DFT results

We ran ωB97X-D3(BJ) on the transition state of the gas-phase ligand exchange Rh(CH2CHCH2)3 + Al(CH3)2Cl → Rh(CH2CHCH2)2Cl + Al(CH2CHCH2)(CH3)2 (singlet path, step 1 of 2) and found that its separation of the aluminum and carbon atoms between which the reaction forms a bond is 2.10 Å and its Mayer bond order of the new Al–C bond made by the reaction is 0.69.
When the gas-phase ligand exchange Al(CH3CH(CH3)O)(CH3)2 + SiH2Cl2 → Al(CH3CH(CH3)O)(CH3)Cl + SiH2ClCH3 is calculated with ωB97X-D3(BJ), the internuclear separation of the reacting Al–C bond in the first reactant is 1.95 Å, the Mayer bond index for the Al-C bond that reacts in the first reactant is 1.08, the q_Hirshfeld(Al) in the first reactant is 0.61 e, the second reactant's reacting Si–Cl bond length is 2.04 Å, the Mayer bond order of the reacting Si-Cl bond in the second reactant is 1.18 and the charge on the silicon centre in the second reactant by Hirshfeld partitioning is 0.35 e.